Task: estimate the PBEsol on rescaled r2SCAN geometries result for interstitial F in TiSi in Pnma (under 1 bar of F2, if no compound forms) (remark: not checked against measurements; beyond the dilute limit, so only a formal value).
Answer: log10 of the fluorine solubility (atoms per host atom) at 100 °C 0.6 and log10 of the fluorine solubility (atoms per host atom) at 400 °C -1.8